DFT results

Crystal & Symmetry & Method & Remark & Formation energy [eV per atom] \\
\hline
CsRb3Gd4Se8 & R-3m & r²SCAN & - & -2.00 \\
Cu-Pt-Ag compound CuPt$_4$Ag$_3$ & P3m1 & r²SCAN & doubtful: it includes the strain energy of another functional's geometry & 0.03 \\
scandium bismuth ruthenium oxide ScBiRu$_2$O$_6$ & C2/m & LDA & doubtful: it includes the strain energy of another functional's geometry & -1.59 \\
HfZr3S3Se5 & Cm & r2SCAN+D3(BJ) & - & -1.68 \\
Cr-Fe-Ga compound Cr$_2$FeGa & F$\bar{4}$3m & RPA@PBEsol & doubtful: it includes the strain energy of another functional's geometry & 0.00 \\
V-Ru compound V$_2$Ru$_3$ & I4/mmm & r²SCAN & - & -0.24 \\
Sn$_3$Pb$_3$C$_4$Ge$_2$ & Pmm2 & BEEF-vdW & - & 0.93 \\
ZrPdSi & P63mc & PET-OMat-S (machine-learned potential) & - & -0.87 \\